{"formula": "Ti6Fe7", "sg": "R-3m", "xc": "DFT (PBEsol)", "atomic volume [Å3/atom]": 13}
{"formula": "C6H8O4", "sg": "P1", "case": "under an applied pressure of 4 GPa", "xc": "SevenNet-0+D3(BJ) (machine-learned potential)", "atomic volume [Å3/atom]": 7}